Computed values

α-NaFeO2-type SrHfN2 (space group R-3m, No. 166) by DFT-r2SCAN -> volume 14.3 A^3/atom
Cu6AgGa6 (space group Immm), (031) surface by DFT-r2SCAN -> γ_surf 0.95 J/m^2
orthorhombic GdRhIn2 (space group Cmcm, No. 63) by DFT-r2SCAN -> density ρ 9.30 g/cm3, decomposition energy ΔEd (compound minus competing phases) -19 meV per atom, cohesive energy (E_coh) 4.27 eV atom⁻¹, density of states at the Fermi energy 0.49 per eV per atom
tetragonal Zr4CuAs (space group I422, No. 97) by DFT-r2SCAN -> volume 19.5 A^3/atom
rhombohedral MgAl10O16 (space group R3m, No. 160) by DFT-r2SCAN -> heat of formation -3.27 eV atom⁻¹
(100) monoclinic Ca3Ga2P4 surface (space group C2/c, No. 15) by DFT-r2SCAN -> γ_surf 0.69 J/m^2
trigonal LuYO2(O2) (space group P3m1, No. 156), (01-12)-oriented surface by DFT-r2SCAN (remark: may be polar) -> γ_surf 1.03 J/m^2
(101) orthorhombic La3IrSn surface (space group Pnma, No. 62) by DFT-r2SCAN -> workfunction 2.47 eV
CdZn3Se4 (space group P-43m) by r2SCAN with independent particles and HSE06's gap -> polarization anisotropy of the absorption onset 0.00 eV, IPA optical dielectric constant 6.12
monoclinic LaGaSe2 (space group Pm, No. 6) by derived from AMSET without the carriers' screening of phonons (r2SCAN's bands fitted to HSE06's, with spin-orbit coupling), and from the phonons' Boltzmann equation (r2SCAN) -> ZT_max (p-type, T = 600 K, κph scaled from 300 K) 0.316
hexagonal Y3Rh2Au3 (space group P-62m, No. 189) by DFT-r2SCAN -> density ρ 10.67 g/cm3, decomposition energy ΔEd (compound minus competing phases) -1 meV per atom, cohesive energy (E_coh) 5.06 eV atom⁻¹, density of states at the Fermi energy 0.45 per eV per atom
rhombohedral CdAlBiTe (space group R3m, No. 160) by r2SCAN+rVV10 -> density ρ 5.98 g/cm3, cohesive energy (E_coh) 2.77 eV atom⁻¹
hexagonal Ba3GaN3 (space group P63/m, No. 176) by DFT-r2SCAN -> density ρ 5.43 g/cm3, decomposition energy ΔEd (compound minus competing phases) -10 meV per atom, cohesive energy (E_coh) 4.03 eV atom⁻¹
Ba3Mn2RuO9 (space group Cm) by r2SCAN+U -> highest magnetic moment on any atom 3.19 μB, magnetisation μ0M 0.00 T, energy change from FM to the most stable non-FM ordering -80.9 meV per magnetic atom
orthorhombic Pd3Zn4 (space group Immm, No. 71) by DFT-r2SCAN -> energy width of the hyperbolic regime 0.00 eV, C* value in CIELAB colour space 6, CIELAB lightness 82, CIELAB red–green component 0.00, b* 6, lowest plasma energy ħω_p over all polarisations 5.75 eV
cubic Si3As4 (space group P-43m, No. 215), gap: own, wavelength: 589, thickness: 500 by r2SCAN with independent particles and r2SCANh's gap -> polarization anisotropy of the absorption onset 0.00 eV, abs. coeff. (589 nm) 10.69 per μm, maximum theoretical power conversion efficiency (PCE) of a solar absorber layer 500 nm thick 24.8 %, IPA optical dielectric constant 12.53